Simulation summary

## tolbachite (CuCl2) [C2/m], sheet, 3 layers
LDA results
calculated electronic band gap: 0.00 eV

## ZrTi$_{3}$SO$_{7}$ [Cm]
PBEsol results
cell volume per atom: 13.0 Å³/atom